crystal; case; theory; remark; result
pyrite-type PbO2; Al incorporated on the Pb sublattice (Al_Pb), 1 of 16 replaced; PBEsol+SOC; doubtful: the run may have ended in a false, metastable or unconverged electronic or spin state; "net magnetic moment of the simulation cell (spin only) 0.004 Bohr magnetons; maximum local spin moment 0.007 Bohr magnetons"
calcium titanate-type MgAl2O4; Sb incorporated on the Al sublattice (Sb_Al), 1 of 12 replaced; DFT (PBEsol); -; substitution energy 7.5 eV